Simulation summary

| compound | space group | system | theory | remark | average electronic part of the relative permittivity | orientationally averaged refractive index in the long-wavelength limit |
|---|---|---|---|---|---|---|
| InGa$_{3}$N$_{4}$ | Pm | +2% uniaxial strain along [010] | DFT-PBE | doubtful | 7.844 | 2.801 |